{"formula": "ZrNiGe(010) surface", "sg": "Pnma, No. 62", "case": "5.8-Å-thick slab", "xc": "HSE06", "E_vac − EF [eV]": 4.32}
{"formula": "Pd8ZnIn2(110) surface", "sg": "C2/m, No. 12", "case": "7.8-Å-thick slab", "xc": "HSE06", "E_vac − EF [eV]": 4.43}